Calculated properties

| crystal | case | theory | remark | min E_seg vs. substitutional solute in bulk Mo (E_seg < 0: segregation favored) [eV] |
|---|---|---|---|---|
| Cu at the Σ19 (116)[1-10] STGB in bcc Mo | 1 solute atom per 0.61 nm² | r2SCAN meta-GGA | this method missed its lab check | -1.39 |